Computed values

crystal  case  method  remark  relative stability of the F_Ru–V_Ru pair (energy above the most stable F state there) [eV]
F diffusion along the coincidence interface of Ru(0001) with Si-terminated 3C-SiC(111)  matched at 4:3 surface cells, rotated by 30°, SiC strained by 1.4% and 1.4%  RPBE  the same calculation in r2SCAN missed its lab check; an idealized interface; not relaxed in its magnetic state  0.58